diamond cubic Si (Fd-3m), Ge on Si's site next to interstitial Si, charge 0, Cs symmetry / RPBE at r2SCAN's lattice / smallest bond distance r(Si–Si) at the defect (single-k-point sampling, 64-site cell): 2.316 Å
amorphous InGaZnO4, O atom (bonded to 3 In and 1 Ga; 2.93 Å from the defect) at interstitial H (charge +1; as a hydroxyl; nearest metals In at 2.5 Å, Ga at 2.5 Å, Zn at 2.5 Å, In at 2.5 Å and In at 3.0 Å) / LAK on r2SCAN geometries (remark: such values missed their lab check; a learned potential made the glass; the sign means little, as η is near 1) / ¹⁷O NMR quadrupolar coupling parameter C_Q: 1.59 MHz
3C-carborundum, Bᵢ, charge +1, defect conc. 1E20 cm-3, w/o free-carrier scattering / PBEsol (partly with r2SCAN force constants) + T-matrix and Boltzmann transport (remark: the same calculation in r2SCAN missed its lab check on dopants that give free carriers; the defect's scattering is probably a little low; may not be converged in the phonon mesh; from a small supercell, whose images affect the defect strongly) / phonon thermal conductivity at 300 K including only the defect's force-constant perturbation and not its mass: 301 W m⁻¹ K⁻¹
gaseous HfH(NMe2)2, name: bis(dimethylamido)hydridohafnium / ωB97M-V//ωB97X-D3(BJ) / weight of Hf-centered 5d orbitals in the vertical-ionization hole orbital: 66 % / weight of Hf-centered 6s orbitals in the vertical-ionization hole orbital: 28 % / residual weight of the vertically ionized orbital after projecting out the occupied free-atom shells: 4 % / r_rms (ionized orbital, vertical ionization): 1.7 Å
a-SiO₂ with a surface OH coverage of 4.1 per nm², reaction O-[C2H6ClSi]* + Ru(EtCp)2 → O-Ru(EtCp)* + [C2H6ClSi]EtCp (Ru(EtCp)2 = bis(ethylcyclopentadienyl)ruthenium) at a full inhibitor layer of dichlorodimethylsilane (bound by SiMe2Cl2 + H* → SiC2H6Cl* + HCl; 2.8 per nm²), in-plane cell area 1.45 nm², pressure of the gas 10 Pa / transition-state theory on rev-vdW-DF2//r2SCAN+rVV10 (remark: not checked against measurements; from a constrained structure, not a true saddle; one patch of a glass that a learned potential made; the final products' energy is unknown; the slab has a lower form; with estimated vibrations) / base-10 logarithm of the per-site net rate in s⁻¹ at 150 °C, assuming no competing reactions: -56.3 / base-10 logarithm of the per-site net rate in s⁻¹ at 250 °C, assuming no competing reactions: -46.2 / base-10 logarithm of the per-site net rate in s⁻¹ at 350 °C, assuming no competing reactions: -39.3
an interstitial N2 molecule in amorphous In-Zn oxide (In:Zn = 1:1), at a site beside a void where it rests at charge 0 as an N2 molecule, with N bonded to In at 2.34 Å, and N bonded to In at 2.52 Å, Fermi level at the conduction band minimum, against N2 gas / r2SCAN (remark: a learned potential made the glass; not checked against measurements; without dispersion; one site in one model) / ΔEf (charge 0): 1.49 eV
gaseous SiFClBr2, name: dibromochlorofluorosilane / binary-encounter-Bethe (BEB) theory on Hartree-Fock orbitals with an ωB97M-V threshold (remark: not checked against measurements) / electron-impact ionization rate constant (Maxwellian EEDF, Te = 2 eV): 2e-16 m³/s / electron-impact ionization rate constant (Maxwellian EEDF, Te = 3 eV): 2.1e-15 m³/s / electron-impact ionization rate constant (Maxwellian EEDF, Te = 5 eV): 1.6e-14 m³/s / electron-impact ionization rate constant (Maxwellian EEDF, Te = 10 eV): 8.8e-14 m³/s
reaction Mo(acac)3(g) + 27/10 SiH4(g) → Mo(s) + 27/10 SiH3OC(CH3)(CHC(CH3)(O))(g) + 3/10 CO2(g) + 6/5 CH4(g), acac: acetylacetonate / ωB97M-V with measured sublimation enthalpies (remark: this method missed its lab check) / ΔrH(298 K): -1.56 eV
an isolated pair of neutral Cu and W atoms, lowest electronic state found, spin-unrestricted / scalar-relativistic ωB97M-V (remark: unlike r2SCAN's) / net number of unpaired electrons at 0.5 Å: 1
cyclo[C(CH2CH3)CH2CH2CH2CH2] adsorbed on Si-terminated IrSi(011) (axes b < a < c) / optB88-vdW//rev-vdW-DF2 (remark: the same calculation in rev-vdW-DF2 missed its lab check) / E_form using CH₄ gas and H₂ gas as references: 3.91 eV
a-TiO₂ with a surface OH coverage of 4.1 per nm², reaction TiCl4 → TiCl3* + Cl*, in-plane cell area 1.46 nm², pressure of the gas 10 Pa / transition-state theory on optB88-vdW//r2SCAN+rVV10 (remark: r2SCAN+rVV10 missed its lab check on sticking probabilities; one patch of a glass that a learned potential made; the adsorbed molecule has a nearly broken bond; the product can fall back, so it assumes a further step that takes 1 s; with estimated vibrations) / base-10 logarithm of the per-site net rate in s⁻¹ at 150 °C, assuming no competing reactions: -3.2 / base-10 logarithm of the per-site net rate in s⁻¹ at 250 °C, assuming no competing reactions: -3.5 / base-10 logarithm of the per-site net rate in s⁻¹ at 350 °C, assuming no competing reactions: -5.0 / base-10 logarithm of the per-site net rate in s⁻¹ at 450 °C, assuming no competing reactions: -6.2
TiCl₄* + AlI₂* -> AlClI₂* + TiCl₃* on γ-TiAl(110) with Al termination / optB88-vdW//rev-vdW-DF2 (remark: this method puts whole depositions too far uphill) / reaction energy E_rxn, non-interacting separate adsorbates: 0.38 eV
C40 TaSi2(0001) with a flat, clean surface, primitive surface cell / PBEsol + Boltzmann transport (remark: the same calculation in r2SCAN missed its lab check on pure metals) / surface diffuseness 1 − p (0 = fully specular): 0.132 / (ρ_film − ρ0)·t/2 for a thick film with two identical surfaces, averaged over current directions: 3.61 μΩ cm nm / thickness times the resistivity added by one surface of a thick film, for current along whichever of two perpendicular surface axes is less resistive: 3.58 μΩ cm nm / thick-film (ρ − ρ_bulk)·d per surface for current along the more resistive of two perpendicular in-plane axes: 3.63 μΩ cm nm / diffuse scattering fraction 1 - p before relaxation (0 for specular scattering): 0.125 / resistivity size-effect coefficient per surface, Δρ × t, thick-film limit, diffuse limit (p = 0): 27.33 μΩ cm nm
amorphous In-Ga-Zn oxide (In:Ga:Zn = 1:3:6), Zn atom (bonded to 4 O; 3.30 Å from the defect) at an O vacancy holding one H (charge -1; as H on metal; the missing O was bonded to 1 Ga and 3 Zn; nearest metals Ga at 1.8 Å, Zn at 1.9 Å, Zn at 2.2 Å, Zn at 2.6 Å and Zn at 3.3 Å) / r2SCAN (remark: not checked against measurements; a learned potential made the glass; metals trap two of the electrons, and in HSE06 such forms are almost never as stable as charge +1; without the cell's charged background, about 0.2 eV higher per unit of positive charge; with the core hole its sign may differ) / ΔEB(Zn 1s, initial state) with respect to the pristine-film Zn average: 0.06 eV / initial-state Zn 1s core-level binding energy shift relative to the same atom in the defect-free structure: 0.15 eV
MoSi2, step along [1-10] on the (110) surface, C11b structure, unreconstructed, one layer high, from the vicinal (1 1 -1) surface with terraces 7.8 Å wide, lowest-energy edge termination in PBEsol at midway chemical potentials, whose least coordinated atom is Si with 5 neighbours, with 1 more Si atom per period than the crystal and its terraces would have, mean over the Si atoms with 8 neighbours within 3.13 Å / PBEsol / outward displacement from the bulk position normal to the vicinal surface: -0.01 Å / average change from bulk in the lengths of bonds to neighboring atoms: -0.2 %
Si2CN4 (Aea2), B on N's site, on the 8b site with 1 C neighbours at a mean 1.21 Å / r2SCAN / nearest-neighbour B–C distance, charge state -1: 1.36 Å / B dopant offset from the lattice site at q = -1: 0.19 Å / nearest-neighbour B–C distance, charge state -2: 1.40 Å / B dopant offset from the lattice site at q = -2: 1.03 Å